Calculated properties

Compound; Space group; System; Functional; Remark; Ionization potential [eV]
AlSiP3; Pnma; (100) surface, 11.7 Å film; WC; doubtful: the cells may differ in a second way, such as a distortion that only some of them made, so their differences needn't come from the stated change; 5.0
GaMoO4F; No. 129; (100) face, 13.6 Å slab; LDA; -; 8.3